First-principles data

Within SOGGA, Ge4Sn2S4TeSe (Cm, #8) is found to have a formation energy per atom of -0.3 eV/atom.
Within SevenNet-l3i5 (machine-learned potential), PbZrCaO5 (P-1, #2) is found to have a formation energy per atom of -2.3 eV/atom.
ZrAgPdAl (F-43m) was studied in RPA@r²SCAN, where its formation energy per atom equals -0.5 eV/atom.
Within GGA-PBEsol, Au5SiSb (P4/mmm, #123) is found to have a formation energy per atom of 0.0 eV/atom.
Within TM, CaSe2 (Cmcm, #63) is found to have a formation energy per atom of -1.2 eV/atom.
In2ScYN4 (R-3m, #166) was studied in DFT-LDA (remark: doubtful: it includes the strain energy of another functional's geometry), where its formation energy per atom equals -1.1 eV/atom.
Tl2GeCl5Br (I4mm, #107) was studied in HSE, where its formation energy per atom equals -1.0 eV/atom.
Within r²SCAN, Ir3PtGe2Si2 (Amm2, #38) is found to have a formation energy per atom of -0.3 eV/atom.